Computed values

r2SCAN+rVV10 on rescaled rev-vdW-DF2 geometries predicts that Zn_Ir in the outermost atomic layer of Ir(100) (remark: the same calculation in rev-vdW-DF2 missed its lab check on pure metals; the real surface reconstructs, unlike this one) has a formation energy of substitutional Zn on the Ir site (referenced to the elemental solids) of -0.97 eV and a segregation energy ΔE_seg referenced to a like site 3.8 Å beneath the surface (negative values favour this site) of -0.85 eV.

PBEsol on r2SCAN geometries predicts that substitutional Si on the Ta site in amorphous Ta₅₀Si₂₀N₃₀ (mean across local environments, one per site) (remark: not checked against measurements; a learned potential made the glass) has a substitution energy with bulk Si and bulk Ta as reference states of 1.45 eV.

rev-vdW-DF2 predicts that one Mo atom filling a monovacancy 1.2 Å beneath the Rh(110) surface (remark: this method missed its lab check on pure metals) has a formation energy of substitutional Mo on the Rh site (referenced to the elemental solids) of -1.17 eV and a segregation energy ΔE_seg referenced to a like site 5.2 Å beneath the surface (negative values favour this site) of -0.15 eV.

BEEF-vdW on rescaled rev-vdW-DF2 geometries predicts that Mo substituting for one Co atom at a depth of 0.9 Å in Co/Si-terminated CoSi(100) (remark: the same calculation in rev-vdW-DF2 missed its lab check on pure metals; the clean slab may be magnetic) has a reaction energy for substituting Mo for Co, consuming solid Mo and forming ferromagnetic solid Co of 1.01 eV.